Computed values

We ran AM05 on Li$_8$Na$_4$HgPb$_3$ in #221 (remark: doubtful: it includes the strain energy of another functional's geometry) and found that its energy of mixing from Li2NaPb and Li2NaHg in the Fm-3m structure is -5.819 meV/atom.